Computed values

According to r²SCAN + spin-orbit coupling, KPb2SbCl8 (P2/m) has a magnitude of the valence-band spin splitting of 0.00 meV, a valence-band spin-splitting coefficient α of 0.00 eV Å, a SOC-induced conduction-band spin splitting of 0.00 meV and a conduction-band spin-splitting constant α of 0.00 eV Å.
According to r²SCAN+rVV10, Cu2ZnSnTe2Se2 (Fmm2) has a modulus of rigidity of 24.8 GPa, an elastic modulus of 65.3 GPa, a Poisson's ratio σ of 0.32, a density of 5.91 g/cm^3, a bulk modulus B of 59.9 GPa and a universal anisotropic index of 0.84.
According to r2SCAN meta-GGA, La3WO6(BO3) (P6_3) has a V_zz(La) of -12.4 ×10²¹ V/m², a La quadrupolar asymmetry parameter η_Q of 0.27, an unsigned quadrupole coupling constant (QCC) of La of 61.8 MHz, a highest nuclear quadrupole resonance frequency of lanthanum of 13.2 MHz, a V_zz(W) of -33.6 ×10²¹ V/m² and a W quadrupolar asymmetry parameter η_Q of 0.00.
According to r2SCAN meta-GGA, La2Pt3 (Fdd2) has a R(450 nm) of 52 %, a R(550 nm) of 51 %, a R(633 nm) of 52 % and a R(650 nm) of 52 %.
According to r2SCAN meta-GGA, AgSeO3 (P2_1/m) has a Weiss constant θ of 135 K.
At the r2SCAN meta-GGA level, Mg3Pd12Sb (P4/mmm) shows a ⟨ε_2^inter⟩ (800–2500 nm) of 49.
According to r2SCAN meta-GGA, MgCuGe (P4/nmm) (remark: metallic, and in good metals electrons carry most of the heat) has an electronic thermal conductivity κ_e at room temperature estimated using the Wiedemann-Franz law of 82 W/(m·K), a B/G ratio of 2.06, a longitudinal sound velocity v_L of 5.02 km s⁻¹, a transverse elastic wave velocity v_t of 2.73 km s⁻¹, a mean sound speed of 3.04 km s⁻¹, a T_Debye of 357 K and a minimum lattice contribution to the thermal conductivity of 0.90 W/(m·K).
At the r2SCAN meta-GGA level, Ag3Al5 (Amm2) shows an ε_1 at 633 nm of -26 and an imaginary dielectric function ε_2(633 nm) of 22.
At the r2SCAN meta-GGA level, Th2N2Po (I4/mmm) shows a Th–N nearest-neighbor distance of 2.35 Å and a Th–Po nearest-neighbor distance of 3.67 Å.
According to r2SCAN meta-GGA, MgHf4N5 (I4/m) has a ρλ figure of merit along the worst transport axis of 17.1 ×10⁻¹⁶ Ω m².
According to r2SCAN meta-GGA, glaserite-type K3YV2O8 has an electron band mass of 1.80 m₀.
At the r2SCAN meta-GGA level, Ca3Zn11 (Immm) shows a spectral width of the hyperbolic regime of 0.00 eV and a ⟨ε_2^inter⟩ (800–2500 nm) of 56.